With detailed balance with unit sticking on rev-vdW-DF2, we obtain for Ni(CO)4 adsorbate on Ni2Al3(10-11), Al-terminated (remark: this method missed its lab check on binding energies) a log10 of the desorption rate constant in s⁻¹ (200 °C) of -3.6, a log10 of the desorption rate constant in s⁻¹ (300 °C) of 0.4 and a log10 of the desorption rate constant in s⁻¹ (400 °C) of 3.2. With detailed balance with unit sticking on r²SCAN+rVV10//rev-vdW-DF2, we obtain for CH3CCH adsorbed on the Al/Cu-terminated (001) surface of η2-CuAl, indexed with b < c < a (remark: the same calculation in rev-vdW-DF2 missed its lab check on binding energies) a log10 of the desorption rate constant in s⁻¹ (200 °C) of -3.0, a log10 of the desorption rate constant in s⁻¹ (300 °C) of 0.5 and a log10 of the desorption rate constant in s⁻¹ (400 °C) of 2.9. Calculations on CH3CCH(ads) on Ir(100) with detailed balance with unit sticking on r²SCAN+rVV10//rev-vdW-DF2 (remark: the same calculation in rev-vdW-DF2 missed its lab check on binding energies) yield a log10 of the desorption rate constant in s⁻¹ (200 °C) of -24.6, a log10 of the desorption rate constant in s⁻¹ (300 °C) of -17.2 and a log10 of the desorption rate constant in s⁻¹ (400 °C) of -12.1. Calculations on atomic F adsorbed on Al/Ru-terminated RuAl(110) with detailed balance with unit sticking on r²SCAN+rVV10//rev-vdW-DF2 (remark: the same calculation in rev-vdW-DF2 missed its lab check on binding energies; the slab's lower magnetic state isn't used) yield a log10 of the desorption rate constant in s⁻¹ (200 °C) of -34.1, a log10 of the desorption rate constant in s⁻¹ (300 °C) of -25.6 and a log10 of the desorption rate constant in s⁻¹ (400 °C) of -19.7. Calculations on HCl adsorbed on θ-CuAl2(101) (Al/Cu-terminated) with detailed balance with unit sticking on rev-vdW-DF2 (remark: this method missed its lab check on binding energies) yield a log10 of the desorption rate constant in s⁻¹ (200 °C) of 11.5, a log10 of the desorption rate constant in s⁻¹ (300 °C) of 11.9 and a log10 of the desorption rate constant in s⁻¹ (400 °C) of 12.1.